Ru(acac)3* → Ru(acac)2* + acac* on B-precovered Ru(10-15) (10.6 B/nm²), 1.69 nm² cell, acac: acetylacetonate; rev-vdW-DF2 (remark: the surface itself rearranges; the search may have missed a lower arrangement of the layer; DFT didn't follow the whole path); Ru-O distance in the transition state (breaking bond) 2.12 Å; magnitude of the transition state's imaginary frequency (rigid slab) 55 cm-1; net Bader charge on the adsorbate in the transition state -0.52 e; zero-point correction to the forward barrier -0.05 eV
Re at the coincidence interface of Ru(0001) with Ti-terminated TiN(111), one solute atom per 1.01 nm², matched at 16:13 surface cells, rotated by 13.9°, TiN strained by 0.3% and 0.3%; PBEsol (remark: not checked against measurements; an idealized interface, with no sites tried inside the TiN); segregation energy from a substitutional site in bulk Ru (negative if bound) (most stable site) -0.06 eV
α-cristobalite SiO2(101) with trimethylsiloxy and OH coverages of 2.4 and 2.4 nm⁻², one impact of a neutral 50 eV Ar atom, incident along the normal, on a line that passes 1.79 Å from H 0.4 Å above the top and 1.19 Å from H 0.1 Å below the top, slab at 0 K, depths below the host's highest atom, negative above it; r²SCAN molecular dynamics (remark: one trajectory, not a mean); distance from the projectile to its nearest atom (at 423 fs) 2.96 Å
clean β-Ga2O3(010) surface, F atom (bonded to 2 Ga of the surface) of reacted HF (split into F (on Ga) and H (on O)), surface concentration Γ = 0.73 nm⁻²; r²SCAN on r²SCAN+rVV10 geometries (remark: the surface is metastable, as it has a lower form; other products may be lower); Bader charge of F (ground state) -0.73 e; Bader charge of F (with the core hole, counting its charge) -0.01 e; adsorbate's gain of Bader electrons with the core hole (which overstates the charge transfer) 0.27
gallium arsenide, (v_Ga–Sn_Ga) defect complex, charge 0, spin 1, about Cs symmetry, nucleus: As with 4 Ga at 2.45 to 2.48 Å, 4.1 Å from the atom with the most spin, mean of 2 alike; DD-PBE0 on HSE06 geometries (remark: probably depends on the cell's size); quadrupole coupling eQVzz/h of ⁷⁵As 13.2 MHz; net spin on the atom (in its Voronoi cell) 0.046 electrons
Si-O bond-breaking step in wet etching of SiO2 (modeled by the Si(OSiH3)F2-OSiH3 cluster) by liquid water, neat H₂O, associative path, 2 added explicit H₂O; r²SCAN-D4/SMD//B3LYP-D4 (remark: this method missed its lab check; the change with temperature is unreliable); log10 of the Eyring rate per bond in s⁻¹ (80 °C, in pure water) 4.0; log10 of the Eyring rate per bond in s⁻¹ (160 °C, in pure water) 3.7
hydroxylated α-Al2O3(0001), with 15.3 bridging OH per nm², reaction O-H* + SiI4 → O-SiI3* + HI (first ligand exchange), 1.37 nm² cell; transition-state theory on HSE06-D3(BJ)//r²SCAN+rVV10 (remark: r2SCAN+rVV10 missed its lab check on barriers); log10 of the rate constant of crossing the barrier in s⁻¹ (from the adsorbed state, 300 °C) 2.3; log10 of the rate constant of crossing the barrier in s⁻¹ (from the adsorbed state, 400 °C) 3.8
hafnium silicate (I4_1/amd), point defect Pt_Hf, best-case growth conditions for incorporation, μ_Pt = 0 eV and μ_Hf = -9.45 eV with the elemental standard states as zero; r²SCAN with HSE06 band edges + a polaron self-interaction correction (remark: not checked against measurements); formation energy with Fermi level at valence band top (charge +1) 2.56 eV
amorphous In-Ga-Zn-O (In:Ga:Zn = 1:2:1), O atom (bonded to 2 Ga and 1 Zn; 3.81 Å from the defect) at an O vacancy (charge +2; the missing O was bonded to 1 In, 2 Ga and 1 Zn; nearest metals In at 2.2 Å, Ga at 2.3 Å, Ga at 2.3 Å, Zn at 2.4 Å and Ga at 3.2 Å); r2SCAN (remark: not checked against measurements; a learned potential made the glass; includes a lasting rearrangement of the glass; without the cell's charged background, about 0.2 eV higher per unit of positive charge; with the core hole its sign may differ); initial-state O 1s binding-energy shift (relative to its element's mean in the defect-free film) 0.24 eV; initial-state O 1s binding-energy shift (relative to the same atom without the defect) 0.16 eV
amorphous In-Ga-Zn-O (In:Ga:Zn = 1:1:2), O atom (neighbours Ga at 1.90 Å (which has 4 O), Zn at 2.20 Å (4 O), In at 2.24 Å (6 O), In at 2.25 Å (5 O)), sample 7, generated by quenching, no defect introduced, smeared by 1 eV, energy axis anchored to the peak position measured for ZnO; r²SCAN with a full core hole (remark: not checked against measurements; a learned potential made the glass); peak cross-section of the O K-edge absorption (1st of 2 peaks) 1.49 Mb; peak cross-section of the O K-edge absorption (2nd of 2 peaks) 0.51 Mb
Be on W's site in amorphous W2C, mean over sites; RPBE on r²SCAN geometries (remark: not checked against measurements; a learned potential made the glass; some hops differ from the host atom's; sites were chosen for an easy hop of the host's atom); binding energy to a neighbouring W vacancy (positive if they attract) -0.24 eV; activation energy of the vacancy hop relative to W's own (barrier difference less binding) -0.23 eV
β-Si3N4(0001) with 6.0 NH2/nm² and 6.0 NH/nm², band of the scissor of NH2 bonded to Si (3 modes per cell) at the reacting site before the step N-H* + Ru(EtCp)(dmpd) → N-Ru(EtCp)* + Hdmpd (dmpd = 2,4-dimethylpentadienyl), 1.5 nm² surface cell; PBEsol (remark: not checked against measurements; rough, from few k-points); infrared intensity (per cell, summed over both in-plane directions) 24 km/mol